Calculations on Ga_Si in Sn3Zr5Si in P63/mcm, hexagonal (1 in every 4 substituted) with GGA-PBEsol yield a density of states N(E) averaged over approximately EF ± 0.4 eV of 0.606 states/eV per atom.
Calculations on MgLa2Ir3Ge4 in C222 with r²SCAN+SOC yield a density of states N(E) averaged over approximately EF ± 0.4 eV of 0.532 states/eV per atom.